Computed values

formula; symmetry; system; method; remark; m_e* [m_0]
ScAl3N4; P3m1; on the lattice of GaAl3N4; DFT (PBE); -; 0.94
MgSe; P6_3mc; -; DFT-LDA; -; 0.18
ordered Ge0.75Si0.25O2; C2; +3% uniaxial strain along [100]; DFT (PBEsol); -; 0.53
CaB2PtO6; R-3; +1.5% biaxial strain in the (10-10) plane, other dimensions held; DFT (PBE); doubtful; 2.95
Ti2Si3C5; R3m; +3% biaxial strain in the (0001) plane; DFT-LDA; doubtful; 0.92
TiLi2GeO5; P4/nmm; at 5 GPa; DFT-LDA; -; 2.51
ordered Ba0.5Sr0.5ZrO3; Cmcm; -1.6% biaxial strain in the (001) plane; DFT (r2SCAN); -; 0.58
SnSi5C6; P3m1; -2.4% biaxial strain in the (0001) plane, other dimensions held; TPSS; -; 0.51